monoclinic sodium nickel oxide, (100) surface, film 10.1 angstroms in thickness by DFT (r2SCAN) => surface energy 1.27 J/m²